## 4H-SiC:Cd (P63mc, [Cd] = 1.3×10²¹ cm⁻³, 2.78% of C sites), neutral dopants periodically arranged on hexagonal sites (4 Si neighbors, symmetry 3m), undoped lattice constants from r2SCAN, SOC omitted
TASK on r2SCAN geometries results
remark: not checked against measurements; another form is close in energy, and other methods may prefer it
calculated second in-gap impurity band from the bottom, centroid E − E_VBM: 2.15 eV
calculated E − EV at the bottom of the second-lowest in-gap impurity band: 1.80 eV
calculated upper edge of the second-lowest in-gap impurity band relative to the VBM: 2.86 eV
occupation of the second-lowest in-gap impurity band: 81 %
percentage of the second-lowest gap impurity band residing on the Cd atom: 31 %
projection onto Cd's neighbours of the second-lowest in-gap impurity band: 29 %